{"formula": "trigonal WTiC2", "sg": "P31m", "case": "(10-10)-oriented surface, 14.8 Å thick layer", "xc": "LDA", "mean density of states in a window of roughly ±0.2 eV centred on EF [states/eV per atom]": 0.437}
{"formula": "rhombohedral Te4O9", "sg": "R-3", "case": "substitutional Br on the Te site (6-fold site), on 1 of 8 sublattice sites", "xc": "MS2", "calculated maximum bandgap in the neighbourhood of the Fermi energy [eV]": 1.957, "calculated electronic gap between occupied and empty levels [eV]": 0.194}
{"formula": "Ag2TcBr6", "case": "substitutional Mg on the Ag site in a sheet, on 1 of 8 sublattice sites", "xc": "PBEsol", "electron work function [eV]": 5.58}
{"formula": "orthorhombic Ti3FeRu5Si3", "sg": "Imm2", "xc": "HSE06", "remark": "doubtful: it includes the strain energy of another functional's geometry", "TiFe2Si–TiRu2Si mixing energy (Fm-3m endmembers as reference) [meV atom⁻¹]": 15.90}
{"formula": "monoclinic Ni3AgSn2Sb", "sg": "Cm", "case": "(010)-oriented surface, 10.3 Å thick layer", "xc": "LDA", "electron work function [eV]": 4.76}
{"formula": "orthorhombic ZrRh8Sb2", "sg": "Immm", "case": "(001)-oriented surface, 6.1 Å thick layer", "xc": "HSEsol", "calculated band gap Eg [eV]": 0.00}
{"formula": "tetragonal Au8Ge", "sg": "I4/mmm", "case": "(110)-oriented surface, 12.3 Å thick layer", "xc": "r2SCAN+SOC", "electron work function [eV]": 4.96}
{"formula": "monoclinic Cd2Si2SbPAs2", "sg": "C2", "xc": "PBEsol", "formation energy from the elements [eV per atom]": -0.06}
{"formula": "Sr5Zn6", "sg": "Cmmm", "case": "neutral Zn vacancy (site 3 of 3), 33-atom cell, Sr-rich", "xc": "MS1", "remark": "doubtful: it includes the strain energy of another functional's geometry", "formation enthalpy [eV]": 0.43}
{"formula": "Fe4RhPd4", "sg": "I4/mmm", "xc": "PBEsol", "magnetic moment [Bohr magnetons per atom]": 1.48}
{"formula": "rhombohedral Ti7NbN8", "sg": "R-3m", "xc": "HSE06", "formation energy from the elements [eV per atom]": -1.74}
{"formula": "hexagonal Zr6CoGa2", "sg": "P-62m", "case": "substitutional Ta on the Zr site (14-fold site), 8.33% Ta substitution", "xc": "r²SCAN", "mean density of states in a window of roughly ±0.4 eV centred on EF [states/eV per atom]": 0.990}